compound & symmetry & case & functional & remark & result \\
\hline
AlPd$_{5}$Y & #123 & Ni replacing Pd (NiPd) (12-fold site), 1 in 20 & r2SCAN+rVV10 & - & energy of substitution 1.2 eV \\
In$_{3}$Rh$_{2}$La$_{3}$(010) & #12 & 9.6 Å film & HSEsol & - & density of states N(E) averaged over approximately E$_{F}$ ± 0.2 eV 0.640 states/eV per atom \\
rubidium(001) & #139 & 10.7 Å film & r2SCAN+SOC & - & surface energy per unit area 0.1 J/m2 \\
Rh$_{3}$Ta(0001) & #194 & 6.6 Å film & hybrid DFT (HSE06) & - & E$_{vac}$ − E$_{F}$ 4.9 eV \\
D022 vanadium trialuminide & - & - & HSEsol & - & density of states N(E) averaged over approximately E$_{F}$ ± 0.4 eV 0.188 states/eV per atom \\
In$_{2}$AlCu$_{2}$Ni$_{2}$ & #38 & - & optPBE-vdW & doubtful: it includes the strain energy of another functional's geometry & mixing enthalpy with respect to I4mm Ni$_{2}$Cu$_{2}$Al$_{3}$ and I4mm Ni$_{2}$Cu$_{2}$In$_{3}$ 45.82 meV atom⁻¹ \\
Ga$_{4}$V$_{2}$Hf & #139 & - & hybrid DFT (HSE06) & - & density of states N(E) averaged over approximately E$_{F}$ ± 0.4 eV 0.307 states/eV per atom \\
Hf$_{4}$S$_{5}$Te$_{3}$ & #6 & neutral Hf monovacancy (VHf) (site 4 of 4), 24-atom cell, from the pure elements & PET-OMAD-S+D3(BJ) (machine-learned potential) & - & formation energy 5.0 eV \\
Ba3La4O9 & R3 & - & AM05 & doubtful: it includes the strain energy of another functional's geometry & formation enthalpy -3.1 eV atom⁻¹ \\
Nb$_{2}$NiS$_{4}$Se$_{2}$ & - & isolated sheet & DFT (r2SCAN) & - & density of states N(E) averaged over approximately E$_{F}$ ± 0.4 eV 0.175 states/eV per atom \\
Ni2InSn & Pmm2 & neutral Sn-on-In antisite (next to 1 In, 6 Ni and 2 Sn), 24-atom cell & DFT (r2SCAN) & - & average outward relaxation of the first-neighbor shell around the defect -0.006 Å; maximum atomic displacement in the host lattice 0.030 Å \\
In$_{2}$Zn$_{2}$Sc$_{2}$YLa & #115 & - & DFT (LDA) & - & density of states N(E) averaged over approximately E$_{F}$ ± 0.4 eV 0.841 states/eV per atom \\
Zr$_{3}$C$_{2}$ & #71 & - & HSE12s & - & V/N 16 Å³/atom \\
Fe$_{9}$Se$_{8}$ & #225 & - & DFT (PBEsol) & doubtful & unit cell dimension a 10.34 Å; D$_{calc}$ 6.812 g/cm³; average nearest-neighbour interatomic distance 2.351 Å; average nearest-neighbor distance around Se (CN = 4) 2.354 Å \\
Ir$_{3}$Sr$_{2}$O$_{8}$ & #12 & N replacing O (NO) (site 3 of 3), 1 in 16 & vdW-DF-cx & - & density of states N(E) averaged over approximately E$_{F}$ ± 0.4 eV 0.454 states/eV per atom; total magnetization of the cell 0.012 μB; largest local magnetic moment (spin contribution) 0.004 μB \\
Ga$_{2}$LaSiGe & #156 & - & DFT (PBEsol) & - & V/N 22 Å³/atom \\